Computed values

| Formula | Symmetry | Theory | Remark | Result |
|---|---|---|---|---|
| monoclinic WAlN2 | Cm | PET-OMat-S (machine-learned potential) | - | G_VRH 149.5 GPa; VRH-averaged elastic modulus E 380.9 GPa; maximum zone-centre vibrational frequency of the computational cell 724.4 1/cm |
| cubic CoCu3 | Pm-3m | TPSS | doubtful: it includes the strain energy of another functional's geometry | alloy formation energy referenced to the Fm-3m phases of copper and cobalt 169.1 meV atom⁻¹ |